At the HSE06 on r2SCAN geometries level, an O atom (bonded to 1 Ga and 2 Zn; 3.82 Å from the defect) at an O vacancy (charge +2; the missing O was bonded to 4 Zn; nearest metals Zn at 2.2 Å, Zn at 2.5 Å, Zn at 2.6 Å, Ga at 3.3 Å and Ga at 3.6 Å) in amorphous indium gallium zinc oxide with an atomic ratio of In:Ga:Zn = 1:1:2 (remark: such values missed their lab check; a learned potential made the glass) shows a ¹⁷O quadrupolar coupling constant C_Q of 3.68 MHz.
According to HSE06 on r2SCAN geometries, an O atom (bonded to 4 In; 3.42 Å from the defect) at an O vacancy holding one H (charge +1; as H on metal; the missing O was bonded to 3 In; nearest metals In at 2.0 Å, In at 2.3 Å, In at 2.3 Å, Zn at 3.0 Å and In at 3.4 Å) in a-InZnO (In:Zn = 5:1) (remark: such values missed their lab check; a learned potential made the glass) has a ¹⁷O quadrupolar coupling constant C_Q of 2.26 MHz.
At the LAK on r2SCAN geometries level, an O atom (bonded to 1 In and 2 Ga; 3.76 Å from the defect) at interstitial H (charge -1; as a hydroxyl; nearest metals Zn at 2.2 Å, In at 2.4 Å, In at 2.6 Å, In at 2.8 Å and Ga at 3.3 Å) in amorphous indium gallium zinc oxide with an atomic ratio of In:Ga:Zn = 2:3:1 (remark: such values missed their lab check; a learned potential made the glass; metals trap two of the electrons, and in HSE06 such forms are almost never as stable as charge +1) shows a ¹⁷O quadrupolar coupling constant C_Q of 4.64 MHz.
According to DFT (r2SCAN), an O atom (bonded to 2 Ga at 1.82 to 1.84 Å) in am-Ga₂O₃ (defect-free, quenched sample 6) (remark: such values missed their lab check; a learned potential made the glass; the sign means little, as η is near 1) has a ¹⁷O quadrupolar coupling constant C_Q of -5.48 MHz and a quadrupolar asymmetry parameter ηQ of 0.91.